According to RPBE, an N dangling bond (backed by three Ga) near the interface of Si3N4 on the polar faces of Al0.25Ga0.75N (0.9 Å into the Al0.25Ga0.75N from interface 2, the N face, (000-1), of Al0.25Ga0.75N against Si3N4, total charge 0, reaction: N• + H2 → N-H + H) (remark: one path at one site in one model; the released atom ends up bonded, not free; not checked against measurements) has a final-state energy relative to the isolated neutral dangling bond and gas-phase H2 of 0.17 eV and a reaction energy ΔE_r with non-interacting reactants and non-interacting products of 0.31 eV.
According to r2SCAN+rVV10, a Si dangling bond back-bonded to three C atoms near the SiO2/4H-SiC(1-100) interface (0.3 Å into the 4H-SiC from interface 2, total charge 0, reaction: Si• + H2 → Si-H + H) (remark: one path at one site in one model; the end was held apart, and is no minimum; the same calculation in HSE06 missed its lab check) has a final-state energy relative to the isolated neutral dangling bond and gas-phase H2 of 0.75 eV.
At the HISS level, a Si dangling bond back-bonded to three O atoms near the SiO2/Si(110) interface (4.3 Å into the amorphous SiO2 from interface 2, total charge 0, reaction: Si• + H2 → Si-H + H) (remark: one path at one site in one model; the products have a lower arrangement; the same calculation in HSE06 missed its lab check) shows a final-state energy relative to the isolated neutral dangling bond and gas-phase H2 of 0.43 eV.